Computed values

orthorhombic AgSbZn (Aem2, No. 39); r2SCAN; zz component of the Ag electric-field-gradient tensor in its principal axis system 13.3 ×10²¹ V/m²; quadrupole asymmetry parameter for silver 0.17; zz component of the Zn electric-field-gradient tensor in its principal axis system -4.38 ×10²¹ V/m²; quadrupole asymmetry parameter for zinc 0.48; magnitude of CQ(Zn) 12.9 MHz; highest NQR transition frequency for Zn 3.73 MHz